First-principles data

| crystal | case | functional | remark | O 1s binding energy shift relative to the average inside the defect-free amorphous Si<sub>4</sub>O<sub>5</sub>N<sub>2</sub> [eV] |
|---|---|---|---|---|
| Si(001)–Si<sub>4</sub>O<sub>5</sub>N<sub>2</sub> interface | added O atom (bonded to 2 Si at 1.58 to 1.78 Å with an angle of 127°; 3.3 Å into the amorphous Si4O5N2 from the interface) at a Si dangling bond (backed by two N and one O) with added O (charge -1; 2.7 Å into the amorphous Si4O5N2 from the interface) in a stack | HSE06 ΔSCF | atoms' shifts narrowly missed their lab check; one small model of the interface | -2.31 |